Computed values

Task: estimate the r2SCAN result for Ti2Mn4Al3 (P-3m1, trigonal).
Answer: net magnetization 0.0 μB/atom

Q: What does r2SCAN give for Tl3Mn2CrS6 (C2/m, monoclinic)?
A: The per-atom electron population of the occupied Tl(6s) states is 1.8, the band center ε_6s − E_F of occupied Tl states is -5.19 eV, the per-atom electron population of the occupied Tl(6p) states is 1.1, the per-atom electron population of the occupied Mn(3d) states is 5.2, the band center ε_3d − E_F of occupied Mn states is -3.54 eV and the per-atom electron population of the occupied Cr(3d) states is 4.7.

Task: estimate the r2SCAN+rVV10 result for Cs3Sr2NpSe6 (C2/m, monoclinic).
Answer: magnitude of the Np spin magnetic moment with spin-orbit coupling 2.41 μ_B

Task: estimate the r2SCAN result for Ta5Ru6Ga (Immm, orthorhombic).
Answer: cell volume per atom 15 A^3/atom

Q: What does r2SCAN give for KLa2PtO5 (P4/mbm, tetragonal)?
A: The ⟨q_Bader⟩(K) is 0.84 e, the ⟨q_Bader⟩(La) is 2.12 e, the ⟨q_Bader⟩(Pt) is 1.06 e and the ⟨q_Bader⟩(O) is -1.23 e.

Q: What does r2SCAN give for La5Pt2Sn (I4/mcm, tetragonal)?
A: The ρ × λ (worst axis) is 35.6 ×10⁻¹⁶ Ω m² and the spin polarization of the current is 7 %.

Task: estimate the r2SCAN result for Y2CuGa (P4/mmm).
Answer: V_zz at the Ga nucleus 1.81 ×10²¹ V/m², η of the EFG at Ga 0.00, magnitude of C_Q(Ga) 7.49 MHz and Ga NQR frequency ν_NQR (highest line) 3.74 MHz

Q: What does r2SCAN give for La2PdAu3In4 (P-4m2, tetragonal)?
A: The CIE 1976 lightness is 77, the color coordinate a* is 8, the b* (CIELAB color) is 9 and the CIE 1976 a,b chroma is 12.

Q: What does r2SCAN give for Ca2Al3Ge (Pmm2, orthorhombic)?
A: The Re(ε) at 633 nm is 11 and the optical dielectric constant (imaginary part, 633 nm) is 21.

Q: What does r2SCAN give for Mn2NiCuN (P4/mmm, tetragonal)?
A: The per-atom electron population of the occupied N(2p) states is 4.4 and the band center ε_2p − E_F of occupied N states is -6.53 eV.

Q: What does r2SCAN give for Rh3Se8 (R-3, rhombohedral)?
A: The ρ × λ (worst axis) is 143 ×10⁻¹⁶ Ω m².

Q: What does r2SCAN give for YPt2ZnGa2 (P-3m1, trigonal)?
A: The DOS at the Fermi level (SOC included) is 0.40 per eV per atom.

Q: What does r2SCAN+U give for fenaksite (KNaFeSi4O10)?
A: The bulk-to-shear modulus ratio is 1.69, the compressional wave velocity is 5.89 km/s, the transverse sound velocity is 3.39 km/s, the mean sound velocity v_m is 3.76 km/s, the T_Debye is 467 K and the minimum lattice thermal conductivity κ_min is 1.2 W/(m·K).

Task: estimate the r2SCAN result for CaMg2Au3 (P4/mmm, tetragonal).
Answer: NN Mg–Au separation 2.82 angstrom and NN Ca–Au separation 3.14 angstrom

Q: What does r2SCAN+rVV10 shifted to the HSE06 gap give for C14H30N2O14 (P-1, triclinic)?
A: The n(589 nm) nearly ⊥ ab is 1.56, the n(589 nm) at 5° from the a axis is 1.59 and the index of refraction at 589 nm along a principal axis tilted 3° from b is 1.61.

Q: What does r2SCAN give for ScRh6SiP3 (P-6)?
A: The volume-specific absorption cross-section σ_abs/V of a small sphere in H₂O (400–700 nm) is 12 μm²/μm³ and the volume-specific absorption cross-section σ_abs/V of a small sphere in H₂O (700–1350 nm) is 4.6 μm²/μm³.

Task: estimate the r2SCAN shifted to the HSE06 gap result for Rb3Ag2HAs4O14 (P-1, triclinic).
Answer: index of refraction at 589 nm along a principal axis tilted 47° from b 1.68, n at 589 nm along the indicatrix axis 33° from the crystallographic c axis 1.83 and refractive index along the a axis at 589 nm 3.10

Q: What does r2SCAN give for VMn5Ga2 (I4/mmm, tetragonal)?
A: The Re(ε) at 633 nm is -0.55 and the optical dielectric constant (imaginary part, 633 nm) is 22.

Q: What does r2SCAN give for CaB6 (Pm-3m, cubic)?
A: The volume-specific absorption cross-section σ_abs/V of a small sphere in H₂O (400–700 nm) is 2.6 μm²/μm³ and the volume-specific absorption cross-section σ_abs/V of a small sphere in H₂O (700–1350 nm) is 0.04 μm²/μm³.

Task: estimate the r2SCAN result for Rh3Se2 (C2/c, monoclinic).
Answer: 4d-projected local density of states at the Fermi level per eV per rhodium atom 0.86 and 4p-projected local density of states at the Fermi level per eV per selenium atom 0.25

Q: What does GW (G₀W₀@r2SCAN) give for ordered Ba0.5Sr0.5O2 (C2/m, monoclinic)?
A: The calculated band gap is 5.8 eV.

Task: estimate the r2SCAN+U shifted to the HSE06 gap result for FeB2O4 (P-1, triclinic).
Answer: index of refraction at 589 nm along a principal axis tilted 39° from b 1.82, n(589 nm) at 36° from the a axis 1.82 and index of refraction at 589 nm along a principal axis tilted 60° from b 1.83

Task: estimate the r2SCAN shifted to the HSE06 gap result for Ca2ZnSnF8 (P2/m, monoclinic).
Answer: absorption threshold for vertical transitions at α = 1 μm⁻¹ 5.21 eV, calculated excess of the optical onset over the energy gap 0.74 eV, absorption threshold for vertical transitions at α = 10 μm⁻¹ 5.68 eV, direct-transition absorption coefficient α(589 nm) 0.00 per μm and limiting efficiency of a 0.5-micrometre-thick solar cell based on the direct absorption spectrum 0.0 %

Q: What does HSE06 give for Ni2PaTeO8 (Cmmm, orthorhombic)?
A: The calculated band gap in one spin channel is 3.59 eV.

Q: What does r2SCAN give for Ag6Zn6Ga (P6/mmm)?
A: The ⟨q_Bader⟩(Ag) is -0.19 e, the ⟨q_Bader⟩(Zn) is 0.15 e and the ⟨q_Bader⟩(Ga) is 0.24 e.

Q: What does HSE06 give for ordered Cd0.5Zn0.5O (Pmn21, orthorhombic)?
A: The calculated band gap is 1.5 eV.

Task: estimate the HSE06 result for Ni3SnSe4 (C2, monoclinic).
Answer: calculated band gap 0.0 eV

Q: What does r2SCAN give for BaSrAgSn (F-43m, cubic)?
A: The calculated E_g^SOC is 0.00 eV.

Q: What does r2SCAN+U give for RbCeCu2F8 (I422, tetragonal)?
A: The magnitude of C_Q(Cu) is 63.0 MHz, the Cu NQR frequency ν_NQR (highest line) is 31.5 MHz, the V_zz at the F nucleus is 9.47 ×10²¹ V/m² and the η of the EFG at F is 0.27.

Task: estimate the r2SCAN+rVV10 result for La[B(OH)4](SO4)·H2O (P-1, triclinic).
Answer: V_zz at the La nucleus -10.6 ×10²¹ V/m², η of the EFG at La 0.50, magnitude of C_Q(La) 53.0 MHz, La NQR frequency ν_NQR (highest line) 11.1 MHz, V_zz at the B nucleus -0.25 ×10²¹ V/m² and η of the EFG at B 0.16

Task: estimate the r2SCAN result for TaNb3Se2 (C2/m).
Answer: DOS at the Fermi level 0.50 per eV per atom

Task: estimate the HSE06 result for SiTe2 (P21/c, monoclinic).
Answer: calculated direct band gap 1.40 eV, calculated E_g^SOC 1.24 eV and calculated minimum vertical band gap in the presence of SOC 1.24 eV